{"compound": "beta-SiC", "system": "point defect Zn_{Si}, defects of charge -2 at 1 × 10²⁰ cm⁻³, no scattering by free electrons or holes", "method": "r2SCAN + T-matrix and Boltzmann transport", "remark": "this method missed its lab check on dopants that give free carriers; the defect's scattering is probably a little low; may not be converged in the phonon mesh", "200 K lattice thermal conductivity [W/mK]": 364, "400 K lattice thermal conductivity [W/mK]": 189, "600 K lattice thermal conductivity [W/mK]": 132}